When the aqueous cleavage of the Si-H bond of SiH(NH2)2-H (a cluster model of hydrogen-rich nitride or polysilazane) by F⁻ (3 additional explicit water molecules, 1 M etchant, associative mechanism) is calculated with r2SCAN-D4/SMD//B3LYP-D4 (remark: this method missed its lab check), the relative free energy ΔG of the bond-cleaved intermediate Int3 bearing a new group on the centre at 25 °C (separated reactants taken as zero) is 14.4 kJ/mol, the ΔG‡ of TS4 measured from the separated reactants at 25 °C (Si–N scission and H transfer) is 15.3 kJ/mol and the ΔG(separated reactants → product complex) at 25 °C is -60.7 kJ/mol.

We ran ωB97M-V/SMD//B3LYP-D4 on Si-O scission by HF(aq) + H3O⁺(aq) in SiF3-OGa(OH)2(H2O) (Ga silicate cluster) (with 3 extra water molecules treated explicitly, 1 mol L⁻¹ preassembled etchant, via an associative pathway) (remark: this method missed its lab check; includes the metal's uptake of water; the metal may hold too few waters; forms with a further bridge, which can be much lower, were left out) and found that its G_rel of the 3rd intermediate (adduct, T = 25 °C, zero at isolated reactants) is -74.5 kJ/mol, its relative Gibbs energy of TS4 (Si-O bond breaking, 25 °C, separated reactants set to zero) is -35.0 kJ/mol and its ΔG(separated reactants → product complex) at 25 °C is -52.9 kJ/mol.

When HF-mediated Zr–O bond scission in the ZrO2 model cluster Zr(OH)3-OZr(OH)3 in water (4 additional explicit H₂O, etchant at 1 mol L⁻¹, path starting with binding of the new group at the metal center) is calculated with ωB97M-V/C-PCM//B3LYP-D4 (remark: this method missed its lab check; includes the metal's uptake of water; the metal may hold too few waters; forms with a further bridge, which can be much lower, were left out), the ΔG of INT3 vs. separated reactants (bond intact, new ligand other than H2O on the metal, 25 °C) is -120.1 kJ/mol, the relative Gibbs energy of TS4 (Zr-O bond breaking, 25 °C, separated reactants set to zero) is -120.9 kJ/mol and the ΔG(separated reactants → product complex) at 25 °C is -161.7 kJ/mol.

We ran PBE0-D3(BJ)/SMD//B3LYP-D4 on Hf silicate Si-O scission by F⁻(aq) (cluster model SiF3-OHf(OH)3) (3 additional explicit water molecules, 1 M etchant, associative mechanism) (remark: this method missed its lab check; includes the metal's uptake of water; the metal may hold too few waters; forms with a further bridge, which can be much lower, were left out) and found that its G_rel of the 3rd intermediate (adduct, T = 25 °C, zero at isolated reactants) is -41.8 kJ/mol, its relative Gibbs energy of TS4 (Si-O bond breaking, 25 °C, separated reactants set to zero) is -5.3 kJ/mol and its ΔG(separated reactants → product complex) at 25 °C is -28.4 kJ/mol.

We ran PBE0-D3(BJ)/SMD//B3LYP-D4 on Si–Si bond scission by HF2⁻ in water for the silicon model cluster SiF3–SiH2F (3 additional explicit water molecules, 1 M etchant, associative mechanism) (remark: this method missed its lab check) and found that its G_rel of the 3rd intermediate (adduct, T = 25 °C, zero at isolated reactants) is -15.6 kJ/mol, its Gibbs energy of the fourth transition state relative to the separated reactants (Si-Si breaks and H transfer, 25 °C) is 40.0 kJ/mol and its ΔG(separated reactants → product complex) at 25 °C is -147.5 kJ/mol.

We ran LC-ωPBE-D3(BJ)/SMD//B3LYP-D4 on the aqueous cleavage of the Si-N bond of SiF3-NHSi(OH)3 (a cluster model of silicon nitride) by acid hydrolysis with H3O⁺ (3 further explicit waters, etchant at 1 mol/L, associative path) (remark: this method missed its lab check) and found that its G_rel of the 3rd intermediate (adduct, T = 25 °C, zero at isolated reactants) is 7.3 kJ/mol, its relative Gibbs energy of TS4 (Si-N bond breaking, 25 °C, separated reactants set to zero) is 30.7 kJ/mol and its ΔG(separated reactants → product complex) at 25 °C is -23.4 kJ/mol.